DFT results

## AlN(10-10) (clean surface), surface Al atom (bonded to 3 N, and to C of the adsorbate; 0.2 Å above the adsorbate-free surface's top heavy atom) beside reacted GaEt3 (split into C4H10Ga (on Al and N) and C2H5 (on Al)), coverage 1.08 per nm²
r²SCAN+rVV10 results
remark: other products may be lower
shortest Al–N bond length: 1.84 Å
maximum bond distance r_max(Al–N): 1.96 Å
r(Al_surf–C_ads): 1.98 Å